[r2SCAN] Hg2MgTe3 (010) (#44), 20.6 Å thick film: specific surface energy = 0.2 J/m2
[PBEsol] Br4Cs2I2Sn (101) (#139), 12.8 Å thick film: ionization potential = 5.9 eV
[AM05] AgCa2F8La (#139), Y dopant on a Ca site (Y(Ca)), 1/4 substitution (remark: doubtful: it includes the strain energy of another functional's geometry): ΔE_sub = 1.0 eV
[MACE-MPA-0 (machine-learned potential)] SrSb2 (P21/m), La substituting for Sr, 1 in 8: ΔE_sub = -0.5 eV
[PBEsol] Cu3Sn (Pm-3m), (111) surface, 6.6 Å film (remark: doubtful): E_vac − EF = 4.6 eV
[HSE06] Pd2Pt9Ti (#123), Cd dopant on a Pd site (Cd(Pd)), 1/4 substitution: ΔE_sub = -0.9 eV
[r2SCAN+D3(BJ)] Ca3CuIn3Si2 (P31m), neutral Si vacancy, 27-atom cell, from the pure elements: formation energy = 0.8 eV
[PBEsol] Au3Bi5Sb (#157), neutral Bi vacancy (V(Bi)) (12-fold site), 27-site supercell: mean density of states in a window of roughly ±0.4 eV centred on EF = 0.490 states/eV per atom
[HSE06] AgAs3La2Rh4 (#21), Pt dopant on a Rh site (Pt(Rh)) (site 2 of 3), 1/12 substitution: ΔE_sub = 0.6 eV
[PBEsol] Si4CSn3 (Cm): volume = 22 A^3/atom
[MACE-MPA-0 (machine-learned potential)] Nb5Si3 (#69), Ti dopant on a Si site (Ti(Si)) (10-fold site), 1/12 substitution: ΔE_sub = 2.7 eV
[LDA] Al2Ga4S3Te3 (#8): hole effective mass mh* harmonically averaged over directions = 0.472 m₀
[r2SCAN+rVV10] Br6ReTl2 (#12), free-standing 2D crystal, 2-layer stack (remark: not the ground state): electron effective mass m* = 0.85 m₀
[r2SCAN] CaLa3Te4 (Cmmm), neutral Ca vacancy, 32-atom cell, from the pure elements: formation energy = 1.5 eV
[HSE06] rutile O2Ru, Zr dopant on a Ru site (Zr(Ru)), doped with 25% zirconium: mean density of states in a window of roughly ±0.4 eV centred on EF = 0.245 states/eV per atom
[PET-OMat-S (machine-learned potential)] AlTaTiW (#216): bulk modulus B = 176 GPa
[LDA] Pb6SrY (#225), neutral Sr vacancy (V(Sr)), 32-site supercell: mean density of states in a window of roughly ±0.4 eV centred on EF = 0.480 states/eV per atom
[HSE06+D3] P2PdS6 (#5), free-standing 2D crystal, 2-layer stack: cleavage energy Ecl = 0.2 J/m2
[r2SCAN+rVV10] Pb5Se2Te3 (100) (#71), 8.9 Å thick film (remark: doubtful: the cells may differ in a second way, such as a distortion that only some of them made, so their differences needn't come from the stated change): computed minimum vertical band gap = 1.076 eV
[r2SCAN+SOC] ScZn2Ge (P4/mmm), Si substituting for Ge, 1 in 8: mean density of states in a window of roughly ±0.4 eV centred on EF = 0.279 states/eV per atom
[HSE12s] CY3 (010) (#71), 9.9 Å thick film (remark: doubtful: it includes the strain energy of another functional's geometry): specific surface energy = 0.8 J/m2
[HSE06] Pd3Sc2Zr (110) (#123), 6.8 Å thick film: computed VBM–CBM gap = 0.0 eV
[MACE-MPA-0 (machine-learned potential)] As2In5N2P (#44), neutral N vacancy (V(N)), supercell size: 30 atoms, reference: pure elements: formation energy = 0.5 eV
[r2SCAN+D3(BJ)] CF6Si2Ti6 (#162) (remark: doubtful: the cell and its end members may not have kept one structure): alloy formation enthalpy from the P-3m1 parent compounds Ti2CF2 and Ti2SiF2 = 122.9 meV atom⁻¹